compound & space group & system & theory & remark & result \\
\hline
an adlayer of RuCp on Ru(10-11) & - & 1.59 nm² cell & optB88-vdW//rev-vdW-DF2 & not checked against measurements & mean formation energy per adsorbate (0.6 per nm², against Ru(s), CH4(g) and H2(g)) 4.24 eV; mean formation energy per adsorbate (1.3 per nm², against Ru(s), CH4(g) and H2(g)) 4.25 eV; mean formation energy per adsorbate (1.9 per nm², against Ru(s), CH4(g) and H2(g)) 4.29 eV; mean formation energy per adsorbate (2.5 per nm², against Ru(s), CH4(g) and H2(g)) 4.29 eV; mean formation energy per adsorbate (3.2 per nm², against Ru(s), CH4(g) and H2(g)) 4.42 eV; mean formation energy per adsorbate (3.8 per nm², against Ru(s), CH4(g) and H2(g)) 4.50 eV \\
amorphous In-Ga-Zn-O (In:Ga:Zn = 2:2:1) & - & O atom (bonded to 2 In and 2 Zn; 3.15 Å from the defect) at interstitial H (charge -1; as H on metal; nearest metals In at 1.9 Å, In at 1.9 Å, Zn at 3.0 Å, Ga at 3.3 Å and In at 3.4 Å) & r²SCAN & not checked against measurements; a learned potential made the glass; usually not the lowest form at this charge; without the cell's charged background, about 0.2 eV higher per unit of positive charge; with the core hole its sign may differ & initial-state O 1s binding-energy shift (relative to its element's mean in the defect-free film) -0.23 eV; initial-state O 1s binding-energy shift (relative to the same atom without the defect) -0.06 eV \\
α-cristobalite SiO2(101) with 2.4 OSiMe3 and 2.4 OH per nm² & - & C atom (in C6H10; bonded to 3 H and C; one of 2 alike) of reacted 3-hexyne (turned into C7H13 (with CH3 from the slab, on Si)), coverage 0.61 per nm² & PBEsol ΔSCF on r2SCAN+rVV10 geometries & not checked against measurements; one of several forms of this termination; other products may be lower & core-level C 1s binding-energy shift (relative to C bonded to 3 H and C in gaseous hexyne) -1.50 eV \\
WOI3(ads) on Si-terminated WSi2(112), tetragonal phase & - & - & rev-vdW-DF2 & the surface itself rearranges; some starts fell apart, so it may be short-lived & W-O bond length within the adsorbate 2.10 Å \\
the aqueous oxidation of the Ga-P bond of Ga(OH)2(H2O)-PH2 (a cluster model of GaP) by HO2⁻ & - & 3 further explicit waters, etchant at 1 mol/L, an alternative to the lowest path found, multistep oxidation & r2SCAN-D4/SMD//B3LYP-D4 & this method missed its lab check; the metal has fewer neighbors than in many solids, so may react far more easily than its film; the metal may hold too few waters; ωB97M-V's barriers on metals are below measured ones & Gibbs energy barrier at 25 °C (largest rise from the reactants or any minimum reached first) 59.2 kJ/mol \\
cubic NiSi2 & Fm-3m & H substituting for Si in an off-center position & RPBE + defect scattering theory & not checked against measurements; the real crystal may never be dilute in its defects & residual resistivity in the dilute limit 9.74 μΩ cm per at.% \\
vacuum-separated ZrO2 (011) slab containing 8 cation planes and constructed from the non-centrosymmetric orthorhombic structure (space group Pca2_1) & - & polar axis c, with 1 × (O replaced by 2 F) on each face per 38 Å² cell, faces named by its polarization as cut & LDA on r2SCAN+rVV10 geometries & not checked against measurements; the film left that phase as it relaxed, and what it became depends on the search & excess energy per surface area (mean of both faces, relative to the crystal and free HF and H2O at 0 K) 0.497 J/m²; energy relative to the bulk monoclinic (P21/c) phase and free HF and H2O at 0 K 186.7 meV per cation; vacuum level at the polarization's positive face minus that at its negative face -0.10 eV \\
diamond (C) & - & Cu_C, charge -1, 2 unpaired electrons & r2SCAN + T-matrix & not checked against measurements; leaves out scattering by the defect's spin or reorientation; rough, as its spin state depends on the k-points & resonant phonon-scattering frequency 6.3 THz \\